{"compound": "amorphous phase of InGaZnO4 (3 K/ps quench)", "system": "Zn atom (bonded to 4 O; 3.96 Å from the defect) at an O vacancy holding one H (charge -1; as H on metal; the missing O was bonded to 2 In, 1 Ga and 1 Zn; nearest metals Zn at 1.7 Å, Ga at 1.7 Å, In at 2.0 Å, In at 2.3 Å and Zn at 3.2 Å)", "method": "r2SCAN meta-GGA", "remark": "not checked against measurements; a learned potential made the glass; it may ionize in a larger cell; metals trap two of the electrons, and in HSE06 such forms are almost never as stable as charge +1; without the cell's charged background, about 0.2 eV higher per unit of positive charge; with the core hole its sign may differ", "Zn 1s BE shift (initial state only) vs. mean Zn BE of the defect-free film [eV]": 0.40, "initial-state ΔBE(Zn 1s) vs. the same atom without the defect [eV]": -0.08}